A15 AlMo3 (Pm-3n), Cr dopant on a Mo site, 1 in every 24 substituted by GGA-PBEsol → density of electronic states g(E) within roughly 0.4 eV on either side of the Fermi level 0.451 states/eV per atom
hexagonal La5AgPb3 intermetallic (P6_3/mcm), Ba dopant on a La site (14-fold site), 1 in every 20 substituted by HSEsol → density of electronic states g(E) within roughly 0.4 eV on either side of the Fermi level 0.695 states/eV per atom